orthorhombic tridymite (silicon dioxide) (space group #20), (110) slab, t_film = 13.2 Å
functional: GGA-PBE
electron affinity: 4.94 eV
expt.: SiO2 (phase not stated): electron affinity 0.9 eV

BiHgCa (space group #216), neutral H interstitial defect, simulation box of 24 atoms
functional: GGA-PBEsol
displacement d_max of the most displaced host atom: 0.413 angstrom

α-aluminum, (111) slab, t_film = 9.3 Å
functional: GGA-PBE
mean density of states in a window of roughly ±0.2 eV centred on EF: 0.487 states/eV per atom

Ta3Ga2 (space group P4/mbm)
functional: PET-MAD-S 1.6 (machine-learned potential)
volume: 16.5 Å³/atom

hafnium nitride iodide, neutral N vacancy in a sheet, -2% equibiaxial in-plane strain on a 24-atom cell, with the pure elements as reservoirs
functional: GGA-PBEsol
E_f: 3.60 eV

NaCl-type cadmium(II) sulfide, (001) slab, t_film = 5.4 Å
functional: HSE
computed Eg (direct): 2.973 eV
expt.: bulk CdS (greenockite, P63mc): band gap 2.4 eV

Sb4SeTe5 (space group #12), (010) slab, t_film = 4.2 Å
functional: r²SCAN
ionisation energy: 5.00 eV

fluorite-type CoSi2 (space group Fm-3m), (111) surface, 12.4 Å film
functional: GGA-PBE
mean density of states in a window of roughly ±0.2 eV centred on EF: 0.535 states/eV per atom

Cu2Ni (space group #71), (010) slab, t_film = 10.6 Å
functional: r²SCAN
mean NN distance: 2.464 angstrom
extent of the slab's atomic coordinates along the surface normal: 8.786 angstrom
minimum interatomic distance: 2.452 angstrom

Ca4Bi2O (space group I4/mmm), (100) surface, 4.7 Å film
functional: DFT-LDA
remark: doubtful: it includes the strain energy of another functional's geometry
specific surface energy: 0.87 J/m²

Cd8S4Se3Te (space group #6)
functional: HSE06+D3(BJ)
computed energy band gap: 1.05 eV

vacancy-ordered double perovskite cesium hexachlorohafnate, (111) slab, t_film = 6.0 Å
functional: GGA-PBEsol
electron affinity: 2.59 eV